Cu7ZnAl4 (space group P-1) was studied in r²SCAN, where its mean Bader basin volume (Cu) equals 14.8 Å³, its mean Bader basin volume (Zn) equals 13.6 Å³ and its mean Bader basin volume (Al) equals 8.5 Å³.
Within r²SCAN, Fe6CoPd12 (space group R-3) is found to have a mean Bader basin volume (Fe) of 11.0 Å³, a mean Bader basin volume (Co) of 11.3 Å³ and a mean Bader basin volume (Pd) of 15.8 Å³.
Within r²SCAN, Ni4GeSi3 (space group Pm) is found to have a mean Bader basin volume (Ni) of 12.0 Å³, a mean Bader basin volume (Ge) of 13.8 Å³ and a mean Bader basin volume (Si) of 12.1 Å³.
Y3Ni8Al (space group R3m) was studied in r²SCAN, where its mean Bader basin volume (Y) equals 14.0 Å³, its mean Bader basin volume (Ni) equals 14.6 Å³ and its mean Bader basin volume (Al) equals 13.0 Å³.